DFT results

According to r²SCAN, an O atom (bonded to 1 In and 2 Ga; 3.65 Å from the defect) at an O vacancy holding two H (charge +2; as one H on metal and a hydroxyl; the missing O was bonded to 1 Ga and 2 Zn; nearest metals Ga at 2.1 Å, Zn at 2.2 Å, Zn at 2.5 Å, Zn at 3.3 Å and Ga at 3.9 Å) in low-density amorphous InGaZnO4 (5.53 g/cm³) (remark: not checked against measurements; a learned potential made the glass; without the cell's charged background, about 0.2 eV higher per unit of positive charge; with the core hole its sign may differ) has a ΔE_B(O 1s, initial state) with respect to the pristine-film O average of 0.24 eV and an O 1s BE shift (initial state only, same atom, defective minus pristine) of 0.02 eV.